First-principles data

Task: estimate the r2SCAN result for SrSn2 [R-3m, #166].
Answer: bare Drude plasma energy 1.48 eV, minimum unscreened plasma energy over polarizations 1.30 eV, lowest volume plasmon energy E_p 12.14 eV, onset of interband transitions 0.94 eV, absorptance averaged over the solar spectrum in the opaque limit 54 % and visible light transmittance of a 10 nm film 16 %

Task: estimate the r2SCAN+rVV10 result for HgMnTe2 [R3m].
Answer: bare Drude plasma energy 3.51 eV, minimum unscreened plasma energy over polarizations 3.39 eV, lowest volume plasmon energy E_p 15.51 eV, −ε′/ε″ (633 nm) 0.02, absorptance averaged over the solar spectrum in the opaque limit 50 % and visible light transmittance of a 10 nm film 35 %

Q: What does r2SCAN give for LaPdGa [Pnma]?
A: The bare Drude plasma energy is 2.72 eV, the minimum unscreened plasma energy over polarizations is 2.47 eV, the lowest volume plasmon energy E_p is 12.56 eV, the −ε′/ε″ (633 nm) is 0.13, the absorptance averaged over the solar spectrum in the opaque limit is 41 % and the visible light transmittance of a 10 nm film is 29 %.

Q: What does r2SCAN give for Pd8Sn2S [Immm]?
A: The bare Drude plasma energy is 4.05 eV, the minimum unscreened plasma energy over polarizations is 2.28 eV, the −ε′/ε″ (633 nm) is 0.21, the absorptance averaged over the solar spectrum in the opaque limit is 41 %, the visible light transmittance of a 10 nm film is 25 % and the spectral width of the hyperbolic regime is 0.00 eV.

Task: estimate the r2SCAN result for V2CoB2 [P4/mbm, #127].
Answer: bare Drude plasma energy 3.36 eV, minimum unscreened plasma energy over polarizations 3.18 eV, lowest volume plasmon energy E_p 22.93 eV, absorptance averaged over the solar spectrum in the opaque limit 44 %, visible light transmittance of a 10 nm film 19 % and spectral width of the hyperbolic regime 0.00 eV

Q: What does r2SCAN give for Mg14ZrZn [P-6m2, #187]?
A: The bare Drude plasma energy is 3.97 eV, the minimum unscreened plasma energy over polarizations is 3.20 eV, the lowest volume plasmon energy E_p is 11.45 eV, the −ε′/ε″ (633 nm) is 1.2, the absorptance averaged over the solar spectrum in the opaque limit is 21 % and the visible light transmittance of a 10 nm film is 20 %.

Q: What does r2SCAN give for V2RuB2 [Cmmm, #65]?
A: The bare Drude plasma energy is 5.13 eV, the minimum unscreened plasma energy over polarizations is 4.50 eV, the absorptance averaged over the solar spectrum in the opaque limit is 40 %, the visible light transmittance of a 10 nm film is 16 %, the spectral width of the hyperbolic regime is 0.00 eV and the mean interband ε″ (800–2500 nm) is 36.

Q: What does r2SCAN give for FeGa [R-3m, #166]?
A: The bare Drude plasma energy is 3.56 eV, the lowest volume plasmon energy E_p is 17.51 eV, the −ε′/ε″ (633 nm) is 0.21, the absorptance averaged over the solar spectrum in the opaque limit is 39 %, the visible light transmittance of a 10 nm film is 20 % and the spectral width of the hyperbolic regime is 0.00 eV.